First-principles data

r2SCAN+rVV10 run on TaN(10-11) [P-6m2]/orthorhombic SnS(100) (remark: this method failed a lab check: work of separation) finished: ideal work of separation (W_sep) = 2.37 J/m²